First-principles data

formula & method & remark & shortest Mo(adsorbate)–Mo(surface) bond length [angstrom] & shortest interfacial C–Mo bond, adsorbate C to surface Mo [angstrom] & shortest interfacial O–Mo bond, adsorbate O to surface Mo [angstrom] & shortest interfacial N–Mo bond, adsorbate N to surface Mo [angstrom] & longest intra-adsorbate Mo-C bond length [angstrom] & longest intra-adsorbate C-C bond length [angstrom] \\
\hline
Mo(cyclo-CCHCHCHCH)(CO)₂(NO) adsorbed on the Mo(110) surface & rev-vdW-DF2 & a ligand is bound by another atom than usual; some starts fell apart, so it may be short-lived & 2.60 & 2.01 & 2.13 & 2.03 & 2.60 & 1.50 \\